DFT results

[r²SCAN] tetragonal ZnPdSrGe2 [I-4m2]: nearest neighbours (Pd–Ge) = 2.56 Å, nearest neighbours (Zn–Ge) = 2.56 Å, nearest neighbours (Sr–Ge) = 3.31 Å
[r²SCAN] monoclinic Al3ZnLa6 [P2_1/m]: nearest neighbours (La–La) = 3.13 Å, nearest neighbours (La–Al) = 3.17 Å, nearest neighbours (La–Zn) = 3.19 Å
[r²SCAN] rhombohedral Ba2Au6SiBi [R-3m]: nearest neighbours (Au–Si) = 2.43 Å, nearest neighbours (Au–Bi) = 3.00 Å, nearest neighbours (Ba–Au) = 3.54 Å
[r2SCAN+rVV10] Sr2NpSe4 [Pbam]: nearest neighbours (Np–Se) = 2.77 Å, nearest neighbours (Sr–Se) = 3.08 Å
[r²SCAN] monoclinic PtY2Ge [P2_1/m]: nearest neighbours (Pt–Ge) = 2.79 Å, nearest neighbours (Y–Pt) = 2.91 Å
[r²SCAN] FrHS2O7 [P-1]: nearest neighbours (H–O) = 1.02 Å, nearest neighbours (S–O) = 1.42 Å, nearest neighbours (Fr–O) = 3.18 Å
[r2SCAN+U] trigonal Mo2CeKO8 [P-3m1]: nearest neighbours (Mo–O) = 1.72 Å, nearest neighbours (Ce–O) = 2.37 Å, nearest neighbours (K–O) = 2.87 Å
[r²SCAN] orthorhombic SnNiTe [Pmn2_1]: nearest neighbours (Ni–Te) = 2.55 Å, nearest neighbours (Ni–Sn) = 2.57 Å
[r2SCAN+rVV10] monoclinic C8H4F3N [P2_1/c]: nearest neighbours (C–H) = 1.08 Å, nearest neighbours (C–N) = 1.16 Å, nearest neighbours (C–F) = 1.35 Å, nearest neighbours (C–C) = 1.38 Å
[r²SCAN] orthorhombic GaZn2Y [Amm2]: nearest neighbours (Zn–Zn) = 2.49 Å, nearest neighbours (Zn–Ga) = 2.54 Å, nearest neighbours (Y–Ga) = 2.96 Å, nearest neighbours (Y–Zn) = 2.99 Å
[r²SCAN] Ni2TaAl [P63/mmc]: nearest neighbours (Ni–Al) = 2.41 Å, nearest neighbours (Ni–Ta) = 2.57 Å
[r²SCAN] Ca8Mg2Sn [Immm]: nearest neighbours (Ca–Sn) = 3.24 Å, nearest neighbours (Ca–Mg) = 3.49 Å, nearest neighbours (Ca–Ca) = 3.60 Å
[r²SCAN] monoclinic CuAs3O8 [C2/m]: nearest neighbours (As–O) = 1.64 Å, nearest neighbours (Cu–O) = 1.84 Å
[r2SCAN+rVV10] Ba2SnBiAs [P21/m]: nearest neighbours (Sn–As) = 2.62 Å, nearest neighbours (Sn–Bi) = 3.00 Å, nearest neighbours (Ba–As) = 3.11 Å
[r2SCAN+rVV10] monoclinic C4H4N8O2 [P2_1/c]: nearest neighbours (H–N) = 1.02 Å, nearest neighbours (C–H) = 1.08 Å, nearest neighbours (C–O) = 1.22 Å, nearest neighbours (N–N) = 1.25 Å, nearest neighbours (C–N) = 1.29 Å
[r²SCAN] Ti2Co3Al [Cmmm]: nearest neighbours (Ti–Co) = 2.51 Å, nearest neighbours (Co–Al) = 2.55 Å
[r²SCAN] orthorhombic Co3La [Pmmn]: nearest neighbours (Co–Co) = 2.37 Å, nearest neighbours (La–Co) = 2.87 Å
[r²SCAN] Ca2RhAg [Fm-3m]: nearest neighbours (Ca–Ag) = 3.05 Å, nearest neighbours (Ca–Rh) = 3.05 Å
[r²SCAN] monoclinic RuGd2LiO6 [P2_1/c]: nearest neighbours (Ru–O) = 1.95 Å, nearest neighbours (Li–O) = 2.04 Å, nearest neighbours (Gd–O) = 2.28 Å
[r²SCAN] CuMg2Nb2O8 [C2/c]: nearest neighbours (Nb–O) = 1.84 Å, nearest neighbours (Cu–O) = 1.91 Å, nearest neighbours (Mg–O) = 1.98 Å
[r²SCAN] BaAg2PdF6 [C2/m]: nearest neighbours (Pd–F) = 1.98 Å, nearest neighbours (Ag–F) = 2.38 Å, nearest neighbours (Ba–F) = 2.69 Å
[r²SCAN] La3Cu2Au4 [C2/m]: nearest neighbours (Cu–Au) = 2.56 Å, nearest neighbours (La–Au) = 3.20 Å
[r²SCAN] cubic In4Ag9 [P-43m]: nearest neighbours (Ag–Ag) = 2.81 Å, nearest neighbours (Ag–In) = 2.81 Å
[r2SCAN+rVV10] C14H12ClNO2 [P-1]: nearest neighbours (H–N) = 1.01 Å, nearest neighbours (C–H) = 1.08 Å, nearest neighbours (C–O) = 1.23 Å, nearest neighbours (C–C) = 1.38 Å, nearest neighbours (C–Cl) = 1.74 Å
[r²SCAN] Y5GeS5 [C2/m]: nearest neighbours (Y–S) = 2.72 Å, nearest neighbours (Y–Ge) = 2.79 Å
[r²SCAN] orthorhombic PdSiSe [Pca2_1]: nearest neighbours (Si–Se) = 2.35 Å, nearest neighbours (Pd–Si) = 2.39 Å
[r2SCAN+rVV10] triclinic C12H16CoN6O2S2 [P-1]: nearest neighbours (O–H) = 0.98 Å, nearest neighbours (C–H) = 1.08 Å, nearest neighbours (C–N) = 1.17 Å, nearest neighbours (C–S) = 1.63 Å, nearest neighbours (Co–N) = 2.04 Å
[r2SCAN+rVV10] Ba3BeZr6Cl18 [R-3c]: nearest neighbours (Be–Zr) = 2.33 Å, nearest neighbours (Zr–Cl) = 2.55 Å, nearest neighbours (Ba–Cl) = 3.09 Å
[r²SCAN] monoclinic In6Pd3Ca [P2_1/m]: nearest neighbours (Pd–In) = 2.66 Å, nearest neighbours (Ca–Pd) = 3.17 Å
[r²SCAN] monoclinic Au2RuY8 [C2/m]: nearest neighbours (Y–Au) = 2.85 Å, nearest neighbours (Y–Ru) = 2.90 Å
[r²SCAN] hexagonal Ta4FeS8 [P6_3/mmc]: nearest neighbours (Ta–S) = 2.44 Å, nearest neighbours (Fe–S) = 2.46 Å
[r²SCAN] tetragonal SnIn3Zn4Sr2 [P-4m2]: nearest neighbours (Zn–In) = 2.64 Å, nearest neighbours (Zn–Sn) = 2.80 Å, nearest neighbours (Sr–Zn) = 3.49 Å